Relaxed structures from a DFT study of interstitial H near the interface of Al2O3 on In-terminated InAs(001)

They can include metastable forms and reference structures, such as a clean host or a free molecule. Learned potentials proposed many of the starting structures, and made any amorphous part.

A periodic cell (Al62As40H3In48O104, charge -1), relaxed in r2SCAN:
257
Lattice="12.2171 0 0 0 12.2171 0 -0.1269 -0.2775 28.9809" pbc="T T T"
In 9.203 6.148 0.049
In 0.689 2.647 0.127
In 3.419 5.662 0.053
In 2.576 0.569 0.429
In 6.536 8.837 0.451
In 9.335 0.017 0.593
In 6.231 2.994 0.644
In 12.155 9.175 0.766
As 4.615 7.522 1.649
As 1.585 4.656 1.682
As 10.912 1.695 1.807
As 7.709 4.782 1.832
As 1.634 10.782 1.909
As 7.624 10.751 1.921
As 4.572 1.513 1.964
As 10.594 7.546 2.031
In 9.266 3.176 3.272
In 3.167 9.151 3.296
In 0.052 0.071 3.426
In 3.075 3.173 3.354
In 6.109 6.144 3.392
In 0.098 6.161 3.369
In 9.195 9.221 3.443
In 6.133 0.044 3.483
As 1.598 1.597 4.927
As 7.74 1.613 4.881
As 10.791 4.6 4.91
As 1.639 7.663 4.908
As 7.642 7.67 4.935
As 4.631 10.65 4.937
As 4.608 4.621 4.953
As 10.733 10.744 4.956
In 3.09 0.011 6.425
In 6.145 3.047 6.442
In 9.201 6.109 6.409
In 0.039 9.156 6.436
In 9.184 0.039 6.463
In 0.035 3.056 6.464
In 3.105 6.143 6.501
In 6.146 9.146 6.501
As 4.617 1.511 7.997
As 10.722 1.537 7.999
As 1.551 4.59 7.997
As 7.665 4.59 7.972
As 10.706 7.617 7.992
As 1.568 10.688 7.961
As 7.65 10.707 8.009
As 4.662 7.614 8.053
In 0.025 -0.022 9.488
In 9.16 3.044 9.5
In 3.07 3.055 9.519
In -0.012 6.057 9.546
In 9.127 9.11 9.528
In 3.127 9.195 9.493
In 6.099 -0.039 9.575
In 6.142 6.03 9.598
As 1.634 7.585 10.942
As 1.542 1.502 11.044
As 10.683 10.676 10.981
As 7.616 1.553 11.052
As 4.584 4.502 11.137
As 10.685 4.484 11.098
As 7.626 7.579 11.143
As 4.544 10.699 11.146
In 0.147 9.189 12.362
In 9.156 -0.003 12.505
In -0.048 2.888 12.627
In 3.025 6.077 12.621
In 3.09 0.133 12.694
In 6.048 2.915 12.714
In 9.201 6.036 12.655
In 5.94 9.003 12.665
As 11.039 7.533 13.829
As 7.596 10.639 13.914
As 1.319 10.873 14.017
As 1.548 4.394 14.11
As 10.647 1.339 14.235
As 7.562 4.521 14.188
As 4.468 7.479 14.31
As 4.728 1.323 14.427
In 9.226 8.96 15.043
H 8.207 7.516 15.312
In 2.923 9.431 15.379
In 8.829 2.669 15.566
In 3.386 3.254 15.625
In 0.085 5.972 15.555
In 11.842 11.854 15.942
In 6.362 11.569 16.039
In 6.223 5.844 16.089
O 10.878 9.95 16.232
O 7.354 1.335 16.285
O 4.657 10.046 16.42
O 4.217 4.995 16.627
O 10.784 5.762 16.825
O 1.611 6.646 16.953
O 6.414 7.746 16.977
O 1.431 -0.06 17.155
O 7.944 10.292 17.237
O 2.428 2.608 17.4
O 7.857 5.305 17.431
Al 4.971 8.62 17.432
O 1.782 9.448 17.436
O 11.581 1.342 17.604
O 9.375 3.035 17.561
Al 9.367 6.262 17.59
Al 3.13 5.92 17.693
O 9.263 8.057 17.691
Al 10.595 9.246 17.802
Al 1.085 1.506 17.903
Al 7.24 1.387 18.032
Al 7.563 8.665 18.039
Al 1.183 7.944 18.082
O 6.101 0.043 18.213
O 3.89 7.472 18.252
Al 1.928 10.966 18.336
Al 8.344 4.001 18.637
Al 8.608 11.18 18.615
O 8.73 0.694 18.664
Al 10.354 2.024 18.724
O 11.78 8.352 18.747
O 5.846 9.486 18.708
O 10.344 10.73 18.729
O 6.874 2.929 18.796
O 2.495 4.848 19.014
O 3.474 11.208 18.975
Al 2.817 3.103 19.091
Al 5.15 11.112 19.097
O 9.39 5.589 19.316
O 5.433 5.103 19.459
O 7.426 7.569 19.535
O 1.569 1.916 19.61
O 11.626 3.319 19.584
O 1.775 7.363 19.601
O 0.784 11.381 19.761
O 8.049 10.011 19.851
O 4.205 2.582 20.065
O 9.276 3.185 20.076
Al 5.747 3.513 20.062
Al 6.158 6.461 20.139
Al 11.215 11.46 20.068
O 11.98 5.942 20.223
Al 3.408 7.754 20.242
O 10.737 0.93 20.273
Al 10.682 4.671 20.264
Al 1.584 5.658 20.409
Al 11.558 7.668 20.448
Al 6.48 9.061 20.46
O 5.147 7.814 20.615
Al 8.819 6.557 20.82
O 5.57 10.682 20.831
Al 0.44 2.636 20.901
O 9.821 8.012 20.893
O 2.967 9.291 21.125
Al 1.581 -0.181 21.282
Al 9.854 2.094 21.354
O 1.376 4.113 21.432
O 7.276 6.009 21.442
O 3.012 6.367 21.378
Al 8.916 9.641 21.403
O 10.568 10.467 21.409
O 3.312 -0.041 21.586
O 6.537 3.523 21.608
O 5.821 1.065 21.716
Al 4.122 1.608 21.662
O 9.89 5.335 21.792
O 0.221 8.155 21.852
Al 4.045 10.5 21.924
O 0.885 1.236 21.994
O 7.38 8.713 22.062
O 8.202 11.123 22.225
O 11.224 2.761 22.256
Al 1.636 9.184 22.344
O 0.832 10.807 22.326
Al 6.503 11.739 22.299
O 8.64 1.545 22.402
Al 6.973 2.246 22.807
O 3.438 2.726 22.815
Al 6.89 4.979 22.843
Al 3.886 6.367 22.903
Al 11.409 10.692 22.968
O 5.099 5.077 23.065
Al 1.379 4.417 23.21
O 5.317 10.803 23.193
O 0.086 5.609 23.307
O 4.812 7.776 23.334
Al 8.848 0.071 23.445
O 10.777 0.135 23.403
Al 12.097 1.538 23.439
Al 10.55 5.198 23.454
Al 6.536 7.997 23.509
O 2.977 10.213 23.514
O 7.897 3.767 23.661
Al -0.004 7.444 23.686
O 1.797 8.036 23.666
O 7.046 0.459 23.803
Al 4.442 3.644 23.896
O 2.691 5.412 23.967
O 11.461 9.284 24.013
O 7.209 6.425 24.091
O 5.752 2.521 24.17
O 0.796 3.062 24.222
O 10.391 6.824 24.192
Al 4.175 11.122 24.44
O 10.172 4.106 24.869
Al 2.632 8.961 24.945
O 8.834 11.228 24.915
O 0.606 0.752 25.042
O 4.204 0.481 25.088
O 6.61 8.957 25.069
Al 6.232 1.153 25.297
Al 8.4 3.512 25.357
O 4.239 4.371 25.589
O 0.323 7.497 25.583
Al 3.194 5.806 25.677
O 1.351 9.961 25.739
Al 7.421 10.402 25.662
O 7.903 1.796 25.774
Al 1.068 2.322 25.815
O 3.506 7.572 25.752
Al 11.853 9.164 25.767
O 4.116 9.96 25.771
Al 7.203 6.12 25.877
Al 10.306 6.79 25.949
Al 0.67 11.552 26.074
O 6.987 4.373 26.153
Al 5.149 8.31 26.2
O 11.303 10.832 26.186
O 6.262 11.62 26.209
Al 9.693 11.328 26.457
Al 3.868 1.225 26.644
Al 10.837 3.998 26.568
O 8.788 6.249 26.609
O 2.493 2.193 26.721
O 5.851 6.805 26.687
O 10.468 8.382 26.726
O 5.416 2.047 26.773
Al 5.43 3.824 26.753
O 11.419 5.635 26.824
O -0.095 2.893 27.019
O 9.31 3.348 27.084
O 2.174 5.627 27.11
Al 0.676 6.624 27.109
O 8.451 10.17 27.095
Al 4.923 10.873 27.129
Al 8.566 1.803 27.424
O 9.669 0.44 27.548
O 5.473 9.334 27.724
O 0.909 -0.26 27.764
O 3.861 -0.147 27.791
Al 9.378 8.986 27.998
H 0.14 11.609 28.238
O 4.915 4.165 28.409
O 0.76 7.751 28.375
O 8.281 7.854 28.776
O 7.64 1.53 28.859
H 10.402 4.741 28.921
O 10.374 10.088 28.957

A periodic cell (Al62As40H3In48O104, net moment 1 μB), relaxed in r2SCAN:
257
Lattice="12.2171 0 0 0 12.2171 0 -0.1269 -0.2775 28.9809" pbc="T T T"
In 3.42 5.665 0.017
O 10.478 10.351 0.004
In 0.528 2.696 0.093
In 6.524 8.802 0.423
In 2.66 0.396 0.467
In 6.223 2.996 0.599
In 9.289 12.21 0.573
In 12.115 9.128 0.762
As 1.608 4.604 1.637
As 4.605 7.498 1.633
As 10.902 1.631 1.799
As 7.709 4.771 1.79
As 4.539 1.552 1.946
As 1.585 10.723 1.933
As 7.594 10.721 1.903
As 10.553 7.497 2.008
In 9.255 3.181 3.251
In 0.057 6.112 3.345
In 3.173 9.106 3.3
In 3.045 3.165 3.387
In 6.111 6.123 3.371
In 9.177 9.195 3.427
In 0.045 0.048 3.458
In 6.094 0.006 3.454
As 7.716 1.591 4.827
As 1.586 1.578 4.939
As 4.609 4.611 4.939
As 10.777 4.568 4.907
As 1.618 7.616 4.872
As 7.63 7.649 4.921
As 4.609 10.63 4.929
As 10.713 10.713 4.945
In 3.082 -0.01 6.439
In 9.159 0.023 6.442
In 6.144 3.026 6.428
In 9.186 6.093 6.407
In 0.029 9.124 6.424
In 0.021 3.037 6.48
In 3.095 6.126 6.494
In 6.139 9.128 6.495
As 1.555 10.66 7.948
As 4.617 1.496 7.987
As 10.698 1.514 7.985
As 1.545 4.575 7.99
As 7.656 4.569 7.96
As 4.651 7.6 8.039
As 10.699 7.596 7.981
As 7.64 10.693 7.995
In 0.011 -0.042 9.48
In 3.068 3.042 9.517
In 9.152 3.028 9.502
In -0.016 6.044 9.548
In 9.122 9.098 9.522
In 3.121 9.179 9.493
In 6.096 -0.053 9.575
In 6.133 6.015 9.591
As 1.629 7.574 10.938
As 1.534 1.486 11.028
As 7.611 1.538 11.05
As 10.676 10.663 10.977
As 4.579 4.491 11.131
As 10.681 4.471 11.091
As 7.62 7.566 11.129
As 4.538 10.688 11.138
In 0.145 9.181 12.362
In 9.152 -0.015 12.509
In -0.047 2.877 12.625
In 3.024 6.07 12.621
In 3.085 0.126 12.691
In 6.046 2.908 12.714
In 9.199 6.027 12.652
In 5.939 8.994 12.661
As 11.039 7.522 13.824
As 7.596 10.625 13.915
As 1.317 10.867 14.013
As 1.549 4.385 14.106
As 10.646 1.332 14.232
As 7.561 4.516 14.185
As 4.468 7.475 14.306
As 4.725 1.318 14.423
In 9.232 8.95 15.046
H 8.214 7.504 15.317
In 2.925 9.432 15.379
In 8.834 2.668 15.566
In 3.389 3.253 15.627
In 0.094 5.968 15.557
In 11.846 11.855 15.946
In 6.368 11.568 16.041
In 6.228 5.846 16.088
O 10.881 9.951 16.232
O 7.358 1.334 16.284
O 4.658 10.046 16.42
O 4.221 4.996 16.627
O 10.794 5.77 16.827
O 1.617 6.648 16.957
O 6.414 7.749 16.977
O 1.437 -0.055 17.154
O 7.945 10.298 17.238
O 2.43 2.612 17.403
O 7.864 5.311 17.428
Al 4.972 8.624 17.436
O 1.786 9.45 17.434
O 11.585 1.344 17.611
O 9.383 3.04 17.561
Al 9.373 6.269 17.585
Al 3.137 5.922 17.696
O 9.266 8.064 17.688
Al 10.599 9.252 17.805
Al 1.088 1.508 17.908
Al 7.245 1.392 18.031
Al 7.566 8.67 18.033
Al 1.186 7.948 18.084
O 6.105 0.048 18.215
O 3.893 7.475 18.261
Al 1.933 10.969 18.334
Al 8.351 4.008 18.635
Al 8.611 11.186 18.616
O 8.736 0.701 18.667
Al 10.357 2.027 18.728
O 5.85 9.49 18.711
O 10.347 10.737 18.732
O 6.881 2.936 18.793
O 11.785 8.36 18.751
O 2.499 4.854 19.02
O 3.477 11.204 18.98
Al 2.822 3.108 19.09
Al 5.154 11.116 19.096
O 9.396 5.6 19.313
O 5.434 5.111 19.456
O 7.433 7.577 19.535
O 1.576 1.921 19.618
O 11.633 3.329 19.595
O 1.776 7.375 19.61
O 0.788 11.393 19.758
O 8.053 10.023 19.856
O 4.213 2.585 20.059
O 9.282 3.196 20.08
Al 5.753 3.521 20.054
Al 6.16 6.47 20.132
Al 11.219 11.47 20.068
O 11.986 5.954 20.235
Al 3.413 7.764 20.243
O 10.744 0.94 20.281
Al 10.686 4.685 20.263
Al 1.591 5.667 20.412
Al 11.567 7.681 20.454
Al 6.487 9.069 20.459
O 5.153 7.822 20.625
Al 8.819 6.575 20.808
O 5.576 10.69 20.834
Al 0.448 2.649 20.909
O 9.828 8.025 20.893
O 2.973 9.296 21.136
Al 1.584 -0.161 21.274
Al 9.864 2.108 21.36
O 1.38 4.128 21.445
O 7.28 6.014 21.434
O 3.021 6.378 21.381
Al 8.925 9.65 21.402
O 10.574 10.483 21.417
O 3.316 -0.031 21.581
Al 4.132 1.612 21.65
O 6.535 3.527 21.607
O 5.83 1.069 21.722
O 9.891 5.352 21.791
O 0.216 8.174 21.869
Al 4.047 10.515 21.919
O 0.896 1.252 22.006
O 7.388 8.719 22.06
O 8.209 11.125 22.236
O 11.232 2.773 22.274
O 0.837 10.826 22.32
Al 6.509 11.74 22.3
O 8.647 1.55 22.403
Al 1.639 9.203 22.353
Al 6.977 2.247 22.801
O 3.452 2.724 22.81
Al 6.9 4.98 22.829
Al 3.905 6.373 22.897
Al 11.42 10.714 22.97
O 5.112 5.082 23.073
Al 1.379 4.44 23.217
O 5.309 10.823 23.195
O 0.086 5.629 23.327
Al 8.859 0.08 23.443
O 10.792 0.153 23.419
Al 12.107 1.552 23.449
Al 10.548 5.225 23.449
O 4.826 7.776 23.364
Al 6.556 7.999 23.503
O 2.965 10.231 23.522
O 7.898 3.765 23.654
Al -0.003 7.471 23.693
O 1.786 8.067 23.689
O 7.056 0.459 23.81
Al 4.453 3.642 23.885
O 2.697 5.436 23.96
O 11.476 9.328 24.045
O 7.235 6.428 24.083
O 5.759 2.521 24.181
O 0.823 3.079 24.244
O 10.393 6.853 24.193
Al 4.162 11.145 24.434
O 10.164 4.127 24.863
O 8.861 11.238 24.918
Al 2.631 8.986 24.963
O 4.183 0.492 25.114
O 0.619 0.768 25.075
O 6.634 8.963 25.065
Al 6.24 1.155 25.299
Al 8.398 3.514 25.343
O 4.22 4.356 25.583
O 0.319 7.524 25.601
Al 7.438 10.414 25.649
Al 3.199 5.817 25.664
O 7.907 1.803 25.779
Al 1.089 2.337 25.832
O 3.498 7.584 25.765
Al 11.867 9.195 25.793
O 1.374 9.998 25.808
O 4.133 9.966 25.755
Al 7.215 6.123 25.862
Al 10.318 6.817 25.946
O 6.992 4.379 26.145
Al 0.687 11.593 26.137
Al 5.157 8.308 26.169
O 6.275 11.63 26.203
O 11.331 10.856 26.266
Al 10.825 4.023 26.55
Al 9.706 11.344 26.463
O 8.802 6.247 26.611
Al 3.868 1.226 26.674
Al 5.432 3.831 26.732
O 5.853 6.801 26.662
O 10.467 8.403 26.736
O 5.416 2.05 26.79
O 2.46 2.15 26.831
O 11.419 5.651 26.826
O -0.109 2.912 27.01
O 9.31 3.361 27.086
O 2.172 5.62 27.093
Al 0.683 6.63 27.107
O 8.454 10.195 27.102
Al 4.947 10.86 27.107
Al 8.57 1.812 27.423
O 9.681 0.457 27.556
O 5.481 9.321 27.704
O 3.877 -0.177 27.797
O 0.884 -0.108 27.846
Al 9.361 8.991 27.998
H 0.146 11.686 28.312
O 4.921 4.177 28.388
O 0.781 7.734 28.393
O 8.273 7.84 28.758
O 7.638 1.516 28.853
H 10.425 4.708 28.937
In 9.074 5.839 28.954

A periodic cell (Al62As40H3In48O104, charge +1), relaxed in r2SCAN:
257
Lattice="12.2171 0 0 0 12.2171 0 -0.1269 -0.2775 28.9809" pbc="T T T"
In 3.322 5.468 0.022
O 10.654 10.633 0.193
In 2.694 0.155 0.338
In 8.973 6.134 0.545
In 6.353 8.775 0.495
In 6.175 2.97 0.612
In 12.02 8.97 0.565
In 9.03 0.006 0.694
As 1.417 4.22 1.433
As 4.492 7.346 1.629
As 1.527 10.553 1.819
As 4.42 1.478 1.857
As 10.77 1.463 1.96
As 7.465 10.622 1.968
As 7.573 4.575 2.097
As 10.614 7.433 2.074
In 0.12 5.839 3.233
In 3.089 8.986 3.249
In 2.884 3.024 3.329
In 9.204 3.028 3.443
In 9.088 9.091 3.446
In 0.033 12.059 3.417
In 5.935 12.16 3.441
In 5.933 6.048 3.471
As 1.542 7.465 4.791
As 1.495 1.43 4.914
As 7.595 1.439 4.859
As 4.433 4.463 4.926
As 10.763 4.505 4.92
As 7.536 7.561 4.924
As 4.502 10.518 4.894
As 10.659 10.582 4.926
In 6.04 2.939 6.399
In 9.119 6.01 6.376
In -0.027 8.966 6.362
In 3.001 12.087 6.411
In 9.087 12.109 6.423
In 12.173 2.91 6.461
In 2.977 6.013 6.478
In 6.059 9.071 6.478
As 4.541 1.385 7.932
As 7.583 4.477 7.895
As 10.637 7.493 7.932
As 1.46 10.545 7.89
As 10.604 1.413 7.952
As 1.456 4.452 7.979
As 4.554 7.514 7.975
As 7.577 10.601 7.987
In 3.036 9.094 9.436
In 12.136 12.06 9.42
In 6.052 -0.091 9.53
In 2.998 2.905 9.458
In 9.07 2.954 9.462
In 12.091 5.921 9.499
In 6.07 5.953 9.496
In 9.102 9.018 9.464
As 1.508 7.486 10.839
As 1.426 1.383 10.961
As 7.569 1.472 11.039
As 4.545 4.378 10.994
As 7.596 7.481 11.013
As 4.495 10.618 11.032
As 10.631 10.557 10.959
As 10.574 4.396 11.078
In 2.963 5.951 12.39
In 0.035 9.008 12.352
In 9.115 -0.109 12.476
In 6.027 9.014 12.497
In 2.967 -0.032 12.555
In 12.106 2.81 12.569
In 9.107 5.992 12.621
In 6.022 2.916 12.655
As 4.383 7.509 13.904
As 10.836 7.512 13.898
As 7.497 10.664 13.927
As 1.444 4.431 13.962
As 1.412 10.58 13.965
As 10.657 1.231 14.192
As 4.465 1.389 14.216
As 7.47 4.538 14.202
In 9.21 9.16 15.154
In 8.777 2.596 15.38
In 3.181 3.282 15.52
In -0.003 5.938 15.517
In 2.924 9.14 15.513
In 5.718 6.001 15.625
H 8.23 7.718 15.644
In 12.003 11.667 15.719
In 5.891 11.871 15.712
O 7.201 1.326 16.006
O 4.726 10.087 16.12
O 10.995 9.9 16.266
O 4.003 5.005 16.505
O 10.849 5.114 16.715
O 6.369 7.537 16.924
O 1.371 6.692 16.992
O 3.754 7.697 17.131
O 1.173 0.059 17.225
Al 5.147 8.757 17.209
O 2.377 2.602 17.33
O 8.273 9.818 17.252
O 8.927 2.669 17.429
O 1.732 9.618 17.477
Al 3.022 6.089 17.576
O 9.733 7.731 17.591
Al 7.941 8.075 17.563
Al 9.776 5.95 17.726
Al 7.247 1.351 17.773
O 11.45 1.777 17.796
O 8.127 5.339 17.836
O 5.997 0.071 17.939
Al 0.919 1.671 17.92
Al 10.741 9.186 17.853
Al 1.326 8.06 18.124
O 8.648 0.458 18.447
Al 1.839 11.132 18.388
Al 8.654 10.95 18.523
Al 8.199 3.776 18.576
O 5.679 9.615 18.608
Al 9.97 1.749 18.709
O 6.708 2.784 18.732
O 10.413 10.652 18.801
O 2.599 4.858 18.948
O 11.996 8.448 18.92
O 3.405 11.465 18.942
Al 2.927 3.119 18.951
Al 5.084 11.231 18.989
O 2.418 7.341 19.306
O 7.552 7.718 19.295
O 5.484 5.122 19.428
O 10.033 5.889 19.465
O 1.589 2.106 19.586
O 9.192 3.043 19.869
Al 6.372 6.499 19.855
O 0.764 11.512 19.884
Al 5.772 3.534 20.037
O 8.022 10.227 19.956
O 4.214 2.623 20.085
Al 6.56 9.151 20.181
Al 11.171 11.506 20.15
O 10.595 0.931 20.312
O 0.232 6.173 20.348
Al 1.942 5.685 20.416
O 5.263 7.808 20.359
O 11.542 3.379 20.48
Al 11.132 5.027 20.512
Al 3.552 7.903 20.534
Al 11.634 7.813 20.568
Al 9.069 6.602 20.821
O 5.533 10.779 20.766
Al 0.832 2.78 21.024
O 9.887 8.152 20.958
O 7.465 6.047 21.196
O 2.963 9.399 21.252
Al 1.516 -0.077 21.415
Al 10.078 2.391 21.362
Al 8.918 9.726 21.423
O 3.085 6.507 21.502
O 10.595 10.531 21.527
O 3.273 0.071 21.633
Al 4.208 1.63 21.637
O 6.674 3.563 21.566
O 1.72 4.21 21.564
O 5.906 1.064 21.666
O 10.115 5.506 21.855
O 7.339 8.802 21.919
Al 4.073 10.645 21.913
O 0.282 8.267 21.987
O 0.813 1.389 22.1
Al 6.583 11.711 22.238
O 8.754 1.668 22.353
O 8.266 11.146 22.364
Al 1.654 9.324 22.535
O 0.832 10.92 22.476
Al 7.054 2.156 22.596
Al 7.074 5.125 22.662
O 3.809 2.684 22.936
O 10.968 2.975 22.934
O 5.271 5.149 22.981
Al 4.035 6.398 22.954
Al 11.405 10.762 23.102
O 4.809 7.914 23.201
O 5.341 10.913 23.173
Al 1.511 4.555 23.343
Al 8.969 0.194 23.447
O 0.14 5.591 23.414
Al 6.527 8.164 23.364
O 10.841 0.216 23.512
O 8.446 4.331 23.492
Al 12.061 1.691 23.642
Al 10.452 4.936 23.556
O 2.99 10.374 23.619
O 7.144 0.553 23.796
Al -0.001 7.415 23.763
Al 4.78 3.718 23.904
O 7.215 6.608 23.895
O 1.745 8.217 23.885
O 2.845 5.56 24.033
O 6.325 2.827 24.177
O 10.477 6.725 24.248
O 11.451 9.389 24.208
O 1.073 3.118 24.269
Al 4.243 11.302 24.445
O 6.608 9.08 24.963
O 8.942 11.346 24.971
O 4.494 0.672 25.072
Al 8.339 3.609 25.084
Al 2.666 9.163 25.084
O 0.641 0.869 25.236
Al 6.474 1.268 25.324
O 10.069 4.137 25.314
O 4.5 4.496 25.546
Al 7.496 10.482 25.538
Al 3.407 5.931 25.711
Al 7.289 6.333 25.653
O 0.263 7.501 25.714
O 3.562 7.735 25.793
O 4.221 10.139 25.781
O 8.171 2.005 25.881
Al 1.318 2.433 25.868
Al 11.956 9.269 25.924
Al 10.541 6.876 25.98
O 1.423 10.118 26.033
O 7.248 4.591 26.124
Al 5.211 8.425 26.147
O 6.462 11.733 26.247
O 8.756 7.026 26.315
Al 0.692 11.764 26.425
O 5.872 6.857 26.495
O 11.386 10.906 26.473
Al 9.706 11.204 26.566
Al 4.103 1.371 26.651
O 5.656 2.22 26.74
O 2.759 2.354 26.756
Al 5.666 4.019 26.765
Al 10.901 4.017 26.84
O 0.161 3.086 26.998
O 2.295 5.62 27.046
O 10.663 8.423 27.027
O 8.452 9.97 26.966
O 11.412 5.685 27.073
Al 5.118 10.96 27.116
Al 0.771 6.564 27.172
Al 8.926 8.371 27.458
Al 8.741 1.829 27.568
O 9.545 0.274 27.687
O 5.548 9.376 27.7
O 4.047 -0.055 27.753
O 0.935 0.321 28.026
O 10.028 2.961 27.95
H 9.059 5.141 28.003
O 5.05 4.256 28.401
O 1.004 7.574 28.52
In 11.963 2.081 28.829
H 11.145 10.975 28.759
O 7.606 1.524 28.87
O 8.097 7.797 28.882
